formula & symmetry & theory & result \\
\hline
Cd$_{4}$S$_{3}$Se & Amm2 & HSE & calculated E$_{gap}$ 1.47 eV \\
tungsten digermanide & I4/mmm & r2SCAN+D3(BJ) & near-Fermi-level density of states (DOS, window half-width ≈ 0.4 eV) 0.216 states/eV per atom \\